First-principles data

GGA-PBE gives TiSiO4 (space group #216) (remark: doubtful) a hole conductivity effective mass (directional harmonic mean) of 1.665 mₑ.
GGA-PBEsol gives Sr2TiSnO6 (space group #123) (remark: doubtful) a hole conductivity effective mass (directional harmonic mean) of 1.072 mₑ.
GGA-PBE gives Al2Ga2P3As (space group #6) (+1.6% uniaxial strain along [100]) a hole conductivity effective mass (directional harmonic mean) of 0.282 mₑ, a strain energy E_s of 2.606 meV per atom and a uniaxial stress σ (positive in tension) of 2.368 GPa.
GGA-PBE gives cubic perovskite BaZrO3 (+1.5% uniaxial strain along [001]) (remark: doubtful) a hole conductivity effective mass (directional harmonic mean) of 1.276 mₑ.
SCAN gives chalcopyrite MgSiN2 (space group I-42d) (remark: doubtful: the differences between the cells may be largely numerical noise or rounding) a hole conductivity effective mass (directional harmonic mean) of 1.465 mₑ.
GGA-PBEsol gives BaAl2HfO6 (space group #123) a hole conductivity effective mass (directional harmonic mean) of 1.952 mₑ.
GGA-PBEsol predicts that beta-quartz SiO2 (+2.4% biaxial strain in the (10-10) plane, other dimensions held) (remark: doubtful) has a hole conductivity effective mass (directional harmonic mean) of 2.745 mₑ.
WC gives Hf3PtS8 (space group #10) a hole conductivity effective mass (directional harmonic mean) of 0.581 mₑ.
GGA-PBEsol gives Ge4SSe2Te (space group #6) a hole conductivity effective mass (directional harmonic mean) of 0.307 mₑ.
r²SCAN predicts that ordered Sc0.5In0.5N (space group #166) has a hole conductivity effective mass (directional harmonic mean) of 0.426 mₑ, a Hill shear modulus of 116.7 GPa, an E_VRH of 293.1 GPa, an elastic modulus C11 of 397.9 GPa and an elastic modulus C12 of 114.7 GPa.
r²SCAN gives PbZrO2Se (space group #123) (at 6 GPa) a hole conductivity effective mass (directional harmonic mean) of 0.174 mₑ.
LDA gives Ag2AlGaTe4 (space group I-4) a hole conductivity effective mass (directional harmonic mean) of 0.159 mₑ.
GGA-PBEsol predicts that ordered Cd0.2Zn0.8S (space group #156) (+1% biaxial strain in the (0001) plane) has a hole conductivity effective mass (directional harmonic mean) of 0.603 mₑ, a strain energy E_s of 1.411 meV per atom and an average of the two in-plane principal stresses (tension taken as positive) of 1.307 GPa.
r²SCAN gives In3Ga2AlN6 (space group #8) a hole conductivity effective mass (directional harmonic mean) of 0.317 mₑ.
rSCAN predicts that BC8 C (-1.2% biaxial strain in the (110) plane) has a hole conductivity effective mass (directional harmonic mean) of 0.461 mₑ. In the lab, C (diamond, Fd-3m) shows a hole mass of 1.1 m_e (single crystal, 1e+16 carriers per cm³, 300 K, type IIb, p-type, optical).
r2SCAN+D3(BJ) predicts that ordered GaSe0.25S0.75 (space group #156) (+0.5% biaxial strain in the (0001) plane) has a hole conductivity effective mass (directional harmonic mean) of 0.425 mₑ, a strain energy E_s of 0.367 meV per atom and an average of the two in-plane principal stresses (tension taken as positive) of 0.697 GPa.